{"formula": "Hg₂Zn₃Te₅", "sg": "R3m, no. 160", "xc": "r²SCAN", "effective mass of electrons [m₀]": 0.05}
{"formula": "Al₂SnTe", "sg": "I4̄2d, no. 122", "xc": "LAK", "remark": "doubtful", "effective mass of electrons [m₀]": 0.19}
{"formula": "chalcopyrite silver gallium disulfide", "sg": "I4̄2d, no. 122", "xc": "PBEsol", "effective mass of electrons [m₀]": 0.13}
{"formula": "β-bismuth sesquioxide", "xc": "HSE06", "effective mass of electrons [m₀]": 0.34}